Computed values

Within r²SCAN, H at an interstitial site (H_i) in antiferrodistortive strontium titanium trioxide (charge +1) (remark: such values missed their lab check, which had only other elements) is found to have an initial-state Ti 2p core-level binding energy shift relative to the pristine crystal for an atom 2.2 Å from the defect center of -0.12 eV, an initial-state Ti 2p core-level binding energy shift relative to the pristine crystal for an atom 2.3 Å from the defect center of -0.11 eV, an initial-state EB(defective) − EB(pristine) for Sr 3d, averaged over 2 atoms 2.4 Å from the defect center of -0.03 eV and an initial-state EB(defective) − EB(pristine) for Sr 3d, averaged over 2 atoms 3.4 Å from the defect center of 0.05 eV.